DFT results

When Mn on Ga's site next to interstitial N in wurtzite GaN [P63mc] (charge 0, spin 5/2, about C1 symmetry, nucleus: Ga with 4 N at 1.92 to 1.96 Å, 3.13 Å from the atom with the most spin) is calculated with PBEsol on HSE06 geometries (remark: a state with opposed spins is lower; not HSE06's ground state; the isotropic part lacks core polarization), the isotropic hyperfine parameter a(⁶⁹Ga) is 15.0 MHz and the anisotropic part (A∥ − a_iso)/2 of the ⁶⁹Ga hyperfine interaction is 0.83 MHz.
When F on O's site next to Fe on Ga's site in β-Ga2O3 [C2/m] (charge 0, spin 2, on the O site with 3 Ga at a mean 1.91 Å and the Ga site with 6 O at a mean 2.00 Å, about C1 symmetry, nucleus: Ga with 4 O at 1.81 to 1.86 Å, 3.37 Å from the atom with the most spin) is calculated with r²SCAN on HSE06 geometries (remark: the isotropic part lacks core polarization; in a test radical the isotropic part was over 25% off the all-electron value), the isotropic hyperfine parameter a(⁶⁹Ga) is 13.2 MHz and the anisotropic part (A∥ − a_iso)/2 of the ⁶⁹Ga hyperfine interaction is 0.73 MHz.